## Hf3ZrCN3 (space group Amm2)
PET-OMAD-S (machine-learned potential) results
formation energy: -1.8 eV per atom

## HfGe2SiO8 (space group P3), +1.2% biaxial strain in the (0001) plane
PBE results
lattice constant a: 5.467 Å
lattice constant c: 9.424 Å
density: 3.266 g/cm³
mean distance to the nearest neighbour: 1.716 Å
shortest distance from Ge to its first shell of neighbours: 1.735 Å
longest distance from Ge to its first shell of neighbours: 1.772 Å